| Compound | Case | Functional | Remark | Result |
|---|---|---|---|---|
| Si(OEt)4 adsorbed on bare bixbyite Y2O3(111) | coverage 0.52 per nm², intact | RPBE-D3//r2SCAN+rVV10 | not checked against measurements | adsorption energy (negative if bound) -2.39 eV |
| SnCl4 adsorption on Si(100)-2×1 with a single H on each atom of every dimer | undissociated, 0.85 molecules/nm² | HSE06-D3//r2SCAN+rVV10 | not checked against measurements; at best metastable, as a reacted form is lower in r2SCAN+rVV10 | adsorption energy (negative if bound) -0.57 eV |
| HNMe2 adsorbed on Ru(0001), with a quarter layer of O in hcp hollows (2×2) | undissociated, 0.99 molecules/nm² | r2SCAN+rVV10 | not checked against measurements | adsorption energy (negative if bound) -1.67 eV |
| atomic H adsorbed on α-cristobalite SiO2(101) with 4.9 Si-CH3 per nm² | adsorbate loading of 0.61 per nm² | ωB97M-V//r2SCAN+rVV10 | not checked against measurements; at best metastable, as a reacted form is lower in r2SCAN+rVV10 | adsorption energy (negative if bound) 0.04 eV; adsorption energy (against half a free H2 molecule) 2.40 eV |
| 1,3-dimethylimidazol-2-ylidene adsorbed on bare θ-TaN(0001), ending in Ta | coverage 1.12 per nm², intact | rev-vdW-DF2 | the same calculation in r2SCAN+rVV10 missed its lab check; the surface is metastable, as it has a lower form | adsorption energy (negative if bound) -4.60 eV |
| C2H6 adsorbed on the (0001) face of β-Si3N4 carrying 6.0 × 10¹⁴ cm⁻² OH and 6.0 × 10¹⁴ cm⁻² NH | undissociated, 0.67 molecules/nm² | r2SCAN+rVV10 | not checked against measurements; the surface is metastable, as it has a lower form | adsorption energy (negative if bound) -0.27 eV |
| HF adsorption on GaN(10-10) bearing Ga–NH2 and N–H terminations, one per top atom | undissociated, 1.01 molecules/nm² | rev-vdW-DF2//r2SCAN+rVV10 | not checked against measurements; at best metastable, as a reacted form is lower in r2SCAN+rVV10 | adsorption energy (negative if bound) -0.56 eV |
| cyclo-CH2CH2CH2CHCH_ads at the Al/Co-terminated CoAl(110) surface | - | optB88-vdW//rev-vdW-DF2 | the same calculation in rev-vdW-DF2 missed its lab check | adsorption energy (negative if bound) -1.25 eV; formation energy (against CH4(g) and H2(g)) 3.55 eV |
| atomic F adsorbed on Mo(110) precovered with 10.7 F per nm² | 1.12 nm² cell | rev-vdW-DF2 | this method missed its lab check on clean surfaces; the layer rearranges into a higher form than its reference, and a lower one may exist; the layer has a lower arrangement that the search missed | adsorption energy (negative if bound) -4.99 eV; change in adsorption energy from the clean surface (positive if weaker) 0.20 eV |
| SO2 adsorbed on bare monoclinic ZrO2(-111) | coverage 0.75 per nm², intact | ωB97M-V//r2SCAN+rVV10 | not checked against measurements | adsorption energy (negative if bound) -2.49 eV |
| MoCl5/RuAl(110) adsorption system with a bare substrate | undissociated, 1.00 molecules/nm² | vdW-DF2 | the same calculation in r2SCAN+rVV10 missed its lab check; at best metastable, as a reacted form is lower in r2SCAN+rVV10 | adsorption energy (negative if bound) -3.23 eV |
| octafluorocyclobutane adsorbed on bare β-Ga2O3(010) | undissociated, 0.73 molecules/nm² | rev-vdW-DF2//r2SCAN+rVV10 | not checked against measurements; the surface is metastable, as it has a lower form | adsorption energy (negative if bound) -0.40 eV |
| CoCp2 adsorbed on amorphous Al2O3 with 7.2 OH per nm² | undissociated, 0.90 molecules/nm² | r2SCAN+rVV10 | not checked against measurements; one small patch, and a learned potential made the glass; the surface is metastable, as it has a lower form | adsorption energy (negative if bound) -0.86 eV |
| adsorbed CH3CH(CH3)NH2 on Al-terminated θ-CuAl2(001) | - | RPBE//rev-vdW-DF2 | the same calculation in rev-vdW-DF2 missed its lab check | adsorption energy (negative if bound) -0.53 eV; formation energy (against CH4(g), NH3(g) and H2(g)) 2.03 eV |
| Ir(acac)(CO)2 adsorbed on Ir(111) precovered with 11.2 Al per nm² | 1.61 nm² cell, acac: acetylacetonate | RPBE//rev-vdW-DF2 | the same calculation in rev-vdW-DF2 missed its lab check on clean surfaces; the surface itself rearranges; a bond is so stretched that an adsorbate may be little more than its pieces; the layer rearranges into a higher form than its reference, and a lower one may exist; it may split as it lands; the search may have missed a lower arrangement of the layer | adsorption energy (negative if bound) -1.91 eV |
| fluorine adatom on amorphous HfO2 with a surface OH density of 6.7 per nm² | adsorbate loading of 0.84 per nm² | RPBE-D3//r2SCAN+rVV10 | not checked against measurements; one small patch, and a learned potential made the glass | adsorption energy (negative if bound) -2.76 eV; adsorption energy (against half a free F2 molecule) -1.78 eV |